{"compound": "Sn2SiGeO8", "space_group": "Pmmm", "method": "r2SCAN", "electron effective mass [m_e]": 0.25}
{"compound": "AlScGa4In2O12", "space_group": "P1", "method": "PBE", "electron effective mass [m_e]": 0.28}
{"compound": "La8O4Se7S", "space_group": "P1", "method": "PBEsol", "remark": "doubtful", "electron effective mass [m_e]": 1.41}
{"compound": "ordered GaTe0.5Se0.5", "space_group": "P-3m1", "system": "two-dimensional structure, 2 monolayers", "method": "PBE+D3(BJ)", "electron effective mass [m_e]": 0.13}
{"compound": "GaBi2InO6", "space_group": "R3", "method": "WC", "electron effective mass [m_e]": 1.10}
{"compound": "Ga3Al5Te3Se3S2", "space_group": "Pm", "method": "r2SCAN+D3(BJ)", "electron effective mass [m_e]": 0.50}
{"compound": "TiHfSr2O6", "space_group": "I4/m", "method": "PBEsol", "remark": "doubtful", "electron effective mass [m_e]": 0.78}
{"compound": "2H-WTe2", "system": "two-dimensional structure, 4 monolayers", "method": "LDA", "electron effective mass [m_e]": 0.44}